antiperovskite CMgNi$_{3}$, -1.6% biaxial strain in the (001) plane
functional: GGA-PBE
calculated band gap: 0.00 eV
observed: unstrained CMgNi3 (perovskite, Pm-3m): band gap = 0 eV (a metal, no gap)